Simulation summary

crystal	method	remark	fragmentation energy at 0 K [eV]
gas-phase dissociation SeH(NHtBu)⁻ (in loosely held pieces) → SeH⁻ + NHtBu	ωB97M-V//ωB97X-D3(BJ)	not checked against measurements	0.52